Computed values

CaYAgIn in F-43m, neutral Y(Ca), relative to the pure elements, supercell of 32 atoms by SCAN+rVV10 (remark: doubtful: it includes the strain energy of another functional's geometry) => formation energy E_f -0.31 eV